First-principles data

Calculations on a (100) thin film of titanium silicide (TiSi) (about 7 Å thick, with Nb for the outermost Ti) with DFT (PBEsol) yield a vacuum work function of 3.90 eV.

With DFT (PBE), we obtain for the (001) face of tetragonal yttrium indium nitride (YInN2) [I41/amd] (7.0 Å film) a vacuum work function of 3.97 eV.

With DFT (PBEsol), we obtain for the (010) face of orthorhombic molybdenum phosphide (MoP2) [Cmc21] (22.3 Å film) a vacuum work function of 4.85 eV.

Calculations on the (110) surface of TiNiGe2 [Pmn21] (9.8 Å film) with DFT-LDA yield a vacuum work function of 4.60 eV.